crystal	symmetry	measured	method	result
orthorhombic Mg3PtIn	Pmmn	-	r2SCAN	second-order elastic constant C44 20.2 GPa; second-order elastic constant C55 38.2 GPa; second-order elastic constant C66 23.8 GPa
rhombohedral NaLi2PuBr6	R3	-	r2SCAN+rVV10	μ_Pu 4.80 μB
orthorhombic LaP3O9	C222_1	-	r2SCAN	density of states effective mass for electrons 16 m_e; effective density of states in the conduction band at 300 K 1.6e+21 per cm³; splitting between the lowest and second-lowest conduction bands 0.01 eV; hole effective mass mp* 3.6 m_e; m*_DOS,h 8.7 m_e; effective density of states in the valence band at 300 K 6.5e+20 per cm³
tetragonal Ba(NH2)2	I4_1/amd	-	r2SCAN	Ba-site Vzz -7.22 ×10²¹ V/m²; EFG asymmetry (Ba) 0.00; magnitude of CQ(Ba) 41.2 MHz; highest pure quadrupole resonance frequency of barium 20.6 MHz; N-site Vzz -7.77 ×10²¹ V/m²; EFG asymmetry (N) 0.78
trigonal Y2AgIn3	P3m1	-	r2SCAN	imaginary part of the dielectric constant due to interband transitions at 3 eV 16; imaginary part of the dielectric constant due to interband transitions at 5 eV 7.1
tetragonal Y2PdAl8	P4/mmm	-	r2SCAN	formation energy per atom -0.51 eV per atom
monoclinic Rb2PaUSe4	P2/m	-	r2SCAN+rVV10	magnitude of the spin contribution to the protactinium magnetic moment in the presence of SOC 1.20 μB; magnitude of the spin contribution to the uranium magnetic moment in the presence of SOC 2.52 μB
Sr2AlH7	C2/c	-	r2SCAN	minimum aluminum–hydrogen bond distance d_min 1.71 Å; minimum strontium–hydrogen bond distance d_min 2.42 Å
tetragonal Mg7Ag	I4/mmm	-	r2SCAN	ε′(633 nm) -30; ε″(633 nm) 9.4
cubic YRuIn3	Pm-3m	-	r2SCAN	ε′(633 nm) 2.8; ε″(633 nm) 24
triclinic C13H14CoN2O8S2	P-1	-	r2SCAN+rVV10	E_VBM − E_VBM(opposite spin) 0.41 eV; opposite-spin conduction band edge above the CBM 0.24 eV
triclinic CoGe13Si17P	P1	-	r2SCAN	Co-site Vzz 4.55 ×10²¹ V/m²; EFG asymmetry (Co) 0.54; magnitude of CQ(Co) 46.2 MHz; highest pure quadrupole resonance frequency of cobalt 9.59 MHz; P-site Vzz -6.28 ×10²¹ V/m²; EFG asymmetry (P) 0.19
rhombohedral HgIn4P4S	R3m	-	r2SCAN+rVV10	electron band mass 0.09 m_e
orthorhombic CaPdGe2	Immm	-	r2SCAN	incompressibility 86 GPa
orthorhombic CaAuGa3	Cmcm	-	r2SCAN	imaginary part of the dielectric constant due to interband transitions at 3 eV 15; imaginary part of the dielectric constant due to interband transitions at 5 eV 5.4
tetragonal ZrIr5Al4	P4/mmm	-	r2SCAN	imaginary part of the dielectric constant due to interband transitions at 0.5 eV 36; imaginary part of the dielectric constant due to interband transitions at 0.75 eV 15; imaginary part of the dielectric constant due to interband transitions at 1 eV 9.6; imaginary part of the dielectric constant due to interband transitions at 1.25 eV 9.7; imaginary part of the dielectric constant due to interband transitions at 1.5 eV 13; imaginary part of the dielectric constant due to interband transitions at 2 eV 18
cubic double perovskite Sr2MnWO6	-	density 6.59 g/cm³ (cubic, (NH4)3FeF6 type, calculated from lattice constant)	r2SCAN+U	E_hull 28 meV per atom; mass density 6.48 g/cm3
monoclinic C6H6N4S2	P2_1/c	-	r2SCAN+rVV10	electron band mass 4.10 m_e
monoclinic MnPSe3	C2/m	-	r2SCAN+rVV10	second-order elastic constant C46 -1.3 GPa
orthorhombic Y2Rh5Zn5	Pmmm	-	r2SCAN	electronic DOS at the Fermi energy 0.53 per eV per atom
tetragonal MgPd2Pt	P4/mmm	-	r2SCAN	minimum magnesium–palladium bond distance d_min 2.77 Å; minimum palladium–platinum bond distance d_min 2.77 Å
tetragonal RhPt9Sn2	P4/mmm	-	r2SCAN	magnitude of the spin contribution to the rhodium magnetic moment in the presence of SOC 1.30 μB; total spin magnetic moment with spin-orbit coupling 3.14 μB per formula unit
monoclinic Cu5Au2Al2	C2/m	-	r2SCAN	imaginary part of the dielectric constant due to interband transitions at 3 eV 7.2; imaginary part of the dielectric constant due to interband transitions at 5 eV 5.6
In3SeCl7	P3m1	-	r2SCAN+rVV10	V/N 26.4 Å^3/atom